With DFT-r2SCAN, we obtain for a Zn atom (bonded to 4 O; 3.77 Å from the defect) at an O vacancy (charge +2; the missing O was bonded to 1 Ga and 2 Zn; nearest metals Zn at 2.4 Å, Zn at 2.5 Å, Ga at 3.0 Å, Zn at 3.1 Å and Ga at 3.3 Å) in amorphous In-Ga-Zn-O (In:Ga:Zn = 1:1:2) (remark: not checked against measurements; a learned potential made the glass; without the cell's charged background, about 0.2 eV higher per unit of positive charge; with the core hole its sign may differ) an initial-state Zn 1s binding-energy shift (relative to its element's mean in the defect-free film) of -0.22 eV and an initial-state Zn 1s binding-energy shift (relative to the same atom without the defect) of -0.16 eV.